Simulation summary

crystal; symmetry; functional; result
cubic Zn-Cl boracite (Zn3B7O13Cl); -; r²SCAN; "shortest B–O bond length 1.43 angstrom; shortest Zn–O bond length 2.03 angstrom; shortest Zn–Cl bond length 3.01 angstrom"
C13H19NO5; P2_1; r²SCAN+rVV10; "shortest H–O bond length 0.99 angstrom; shortest C–H bond length 1.09 angstrom; first-neighbor distance r(C–C) 1.21 angstrom; shortest C–O bond length 1.22 angstrom; shortest C–N bond length 1.35 angstrom"
CaCuZn4; Pmma; r²SCAN; "shortest Cu–Zn bond length 2.35 angstrom; shortest Ca–Cu bond length 2.81 angstrom"
MnAlGeO5; Pnnm; r²SCAN+U; "shortest Ge–O bond length 1.73 angstrom; shortest Al–O bond length 1.79 angstrom; shortest Mn–O bond length 1.90 angstrom"
ScTaN2; R3m; r²SCAN; "shortest Sc–N bond length 2.16 angstrom; shortest Ta–N bond length 2.20 angstrom"
CsScIn2I6; R3; r²SCAN+rVV10; "shortest Sc–I bond length 2.87 angstrom; shortest In–I bond length 3.27 angstrom; shortest Cs–I bond length 3.78 angstrom"
NaMn2InBr6; C2/c; r²SCAN+U+rVV10; "shortest Mn–Br bond length 2.47 angstrom; shortest Na–Br bond length 2.88 angstrom; shortest In–Br bond length 3.12 angstrom"
AgAu6In2; P4_2/mnm; r²SCAN; "shortest Ag–Au bond length 2.90 angstrom; shortest Au–In bond length 2.90 angstrom"